Simulation summary

crystal	case	theory	remark	energy relative to the bulk monoclinic (P21/c) phase and free H2O at 0 K [meV per cation]
a free-standing (100) film of 6 cation layers cut from monoclinic (P21/c) HfO2	with 2 H2O taken up on each face per 27 Å² cell	one-shot HSE06 on r²SCAN+rVV10 orbitals and geometries	not checked against measurements	-1.1
free-standing Hf<sub>0.5</sub>Zr<sub>0.5</sub>O<sub>2</sub> slab (parent phase: monoclinic P21/c, orientation: (-111), cation layers: 5)	layered Hf/Zr ordering, 6 adsorbed H<sub>2</sub>O per face, 44 Å² surface cell	r²SCAN+rVV10	not checked against measurements	-263.6
free-standing ZrO<sub>2</sub> slab (parent phase: monoclinic P21/c, orientation: (111), cation layers: 5)	after adsorption of 2 H<sub>2</sub>O per 49 Å² on each of the two surfaces	PBEsol on r²SCAN+rVV10 geometries	not checked against measurements	87.1